DFT results

Hg2CdTe2Se (Cmc21), (310) surface by r2SCAN+rVV10 => surface energy 0.27 J/m2
Cd3BeTe4 (I-42m), temperature: 300 by Boltzmann equation in r2SCAN => mean lattice thermal conductivity in r2SCAN at 300 K 4.4 W/(m K), lattice thermal conductivity in its worst direction at 300 K by the Boltzmann equation in r2SCAN 3.88 W/(m K), ratio of the best direction's lattice thermal conductivity to the worst's at 300 K by the Boltzmann equation in r2SCAN 1.19, mean width of the phonons, as a share of their frequency, at 300 K by the Boltzmann equation in r2SCAN 1.10 %, share of the lattice thermal conductivity that is tunnelling between modes at 300 K by the Boltzmann equation in r2SCAN 1.89 %
BaSr2AlO4F (I4/mcm) by r2SCAN for the defects, against the other code's G0W0 band edges => p-type doping limit above G0W0's valence-band top 1.12 eV, n-type doping limit below G0W0's conduction-band bottom 2.09 eV
Si(SO4)2 (C2/c) by r2SCAN => electronic permittivity by r2SCAN 2.35